Crystal; Space group; Theory; Theoretical energy band gap [eV]; expt.
LiGeI3; Cm; HSE06 hybrid DFT; 2.41; -
YGeSbO6; R3; HSE06 hybrid DFT; 5.41; -
TlNbI6; R-3; r2SCAN+rVV10; 0.52; -
BaSrNH; R3m; r2SCAN+rVV10; 1.73; -
Li2CdGeTe4; I-4; HSE06 hybrid DFT; 1.76; -
Ba2PbI6; Immm; HSE06 hybrid DFT; 3.27; -
SnO; Pmc21; optB86b-vdW; 1.02; SnO (P4/nmm): band gap 0.7 eV (indirect, optical absorption)
ScZr3Ni2; Cmcm; r2SCAN meta-GGA; 0.00; -
Ga(NH3)H3; P2_1/m; HSE06+D3; 5.83; -
PbI2; I4_1/amd; HSE06 hybrid DFT; 2.39; PbI2 (P-3m1): band gap 2.32 eV (298 K, direct)
LuMn3B2; P6/mmm; r2SCAN meta-GGA; 0.00; -
MnAlSi; Fdd2; HSE06 hybrid DFT; 0.43; -
Cs2CeBr6; P-31m; HSE06 hybrid DFT; 2.63; -
SrInAsO; R3m; HSE06 hybrid DFT; 1.57; -
KAu3Te2; C2/m; r2SCAN meta-GGA; 0.00; -
ZrICl; P-6m2; vdW-DF-cx; 0.36; -
Ti2CuAl; P4/mmm; HSE06 hybrid DFT; 0.00; -
AgSnF5; I-4; HSE06 hybrid DFT; 3.63; -
AlCrTe2; I-42d; r2SCAN+rVV10; 1.28; -
AlAsO3; Pnma; r2SCAN meta-GGA; 4.08; -
Ru2TaIn; Fm-3m; r2SCAN meta-GGA; 0.00; -
BaGaH5; P6_3mc; r2SCAN meta-GGA; 2.60; -
CaZn(SCN)4; C2; DD-r2SCANH with spin-orbit coupling; 5.98; -
NaZnNb3O9; P3c1; HSE06 hybrid DFT; 4.36; -
Sr3As10P4; P21/c; HSE06 hybrid DFT; 1.85; -
Ag2GeBr6; C2/m; HSE06 hybrid DFT; 1.46; -
Ca5Si2N6; C2/m; r2SCAN meta-GGA; 2.76; -
LaHTe; P4/nmm; r2SCAN+rVV10; 0.35; -
PbAs2O6; P-31m; HSE06 hybrid DFT; 4.03; -
PtS2; Pnnm; r2SCAN meta-GGA; 0.00; PtS2 (P-3m1): band gap 0.95 eV (layer-type structure)
SrZnPF; P4/nmm; HSE06 hybrid DFT; 1.72; -
MgZrS2; P4/mmm; DFT (PBEsol); 0.00; -